Computed values

Within ωB97X-D3(BJ), gaseous CoClBr2⁻ (quartet, anion of: dibromochlorocobalt) is found to have a Co–Cl distance of 2.213 Å, a cobalt–bromine distance (centre to ligand) of 2.361 Å, an angle Br-Co-Br of 119 degrees and a Br–Co–Cl angle of 120 degrees.